DFT results

[r²SCAN] Pa2H5 (Ibam): formation energy = -0.37 eV atom⁻¹